Computed values

compound, symmetry, theory, remark, top optical phonon [cm-1]
triclinic NaAgZr2F11, "P-1, #2", DFT (r2SCAN), without LO-TO splitting, 616
monoclinic SrNpN3, "C2/m, #12", DFT (r2SCAN), has imaginary modes; without LO-TO splitting, 834
cubic La3Pt3Bi4, "I-43d, #220", r2SCAN+rVV10, without LO-TO splitting, 132
monoclinic Li5NbO5, "C2/m, #12", DFT (r2SCAN), without LO-TO splitting, 737